DFT results

Task: estimate the harmonic transition-state theory on rev-vdW-DF2 result for the reaction Hf(NH2)I2* → HfI2* + NH2* on Hf/N-terminated HfN(100) (remark: this method missed its lab check on barriers; the program warned about an electronic state).
Answer: log10 of the reverse rate constant in s⁻¹ at 300 °C, per site at unit coverages 9.3

Q: What does LAK with a full core hole on r2SCAN geometries give for the mean spectrum of 8 random O atoms in amorphous mixed oxide of indium, gallium and zinc in the atomic proportions 2:2:1 (pristine, quenched model 2, 1 eV broadening, energies calibrated against the measured ZnO peak) (remark: not checked against measurements; a learned potential made the glass)?
A: The oxygen K-edge photoabsorption cross section at peak 1 of 2 is 0.88 Mb and the cross section at the 2nd of 2 maxima in the O K-edge NEXAFS is 0.82 Mb.

Task: estimate the r2SCAN+rVV10 result for a free-standing (110) slab of monoclinic (P21/c) HfO₂ with 8 cation layers (with 3 adsorbed H₂O per face in a 38 Å² surface unit cell) (remark: not checked against measurements).
Answer: cation-plane spacing d(1–2), numbered from the outermost plane, mean of top and bottom 1.554 angstrom, cation-plane spacing d(2–3), numbered from the outermost plane, mean of top and bottom 2.062 angstrom, cation-plane spacing d(3–4), numbered from the outermost plane, mean of top and bottom 1.533 angstrom and cation-plane spacing d(4–5), numbered from the outermost plane, mean of top and bottom 2.082 angstrom

Task: estimate the r2SCAN ΔSCF on r2SCAN+rVV10 geometries result for an N atom (in C7H11HfN; bonded to 2 C and Hf; accepting an H bond from O) of the adsorbed product of the step O-Hf(C5H5)(NMe2)2* + H → O-Hf(C5H5)(NMe2)* + HNMe2 (earlier: HfCp(NMe2)3 binds at O-H and loses NMe2 as HNMe2) on α-cristobalite SiO₂(101) with 4.9 Q³ silanols/nm² (surface coverage 0.61 nm⁻²) (remark: its lab check passed, but had no case like this; the product may have lower forms).
Answer: N 1s BE (vs. E_vac of the adsorbate-free surface, one-point calibration to experiment) 402.94 eV